We ran PBEsol ΔSCF on r2SCAN+rVV10 geometries on a surface Ti atom (bonded to 5 N, and to O of the adsorbate; 0.2 Å above the adsorbate-free surface's top heavy atom) beside the adsorbed product of the step H2O → OH* + H* (H2O dissociates at a bond to H) on bare TiN(100) surface (adsorbate coverage of 0.86 per nm²) (remark: its lab check passed, but had no case like this; the product may have lower forms) and found that its Ti 2p3/2 relative binding energy (substrate line set to zero) is 0.74 eV.

When a surface Ti atom (bonded to 5 O, and to N of the adsorbate; 0.7 Å below the adsorbate-free surface's top heavy atom) beside intact adsorbed HNMe2 on pristine anatase TiO2(101) (adsorbate coverage of 0.86 per nm²) is calculated with r2SCAN ΔSCF on r2SCAN+rVV10 geometries (remark: less sure for a transition metal in a compound), the Ti 2p3/2 relative binding energy (substrate line set to zero) is -0.07 eV, the Ti 2p3/2 BE shift from the substrate line (initial-state part only) is -0.20 eV and the relaxation contribution to the Ti 2p3/2 chemical shift with respect to the substrate peak is 0.13 eV.